First-principles data

Calculations on Au2 Ba1 Ge1 In1 (P4/nmm, No. 129) with DFT (r2SCAN) yield an optical dielectric constant (real part, 633 nm) of -2.2 and an imaginary permittivity ε″ at 633 nm of 19.
With DFT (r2SCAN), we obtain for Co9 Ti2 Y1 (R-3m, No. 166) a mean atoms-in-molecules (AIM) basin volume for Y of 13.7 Å³, a mean atoms-in-molecules (AIM) basin volume for Ti of 10.7 Å³ and a mean atoms-in-molecules (AIM) basin volume for Co of 13.4 Å³.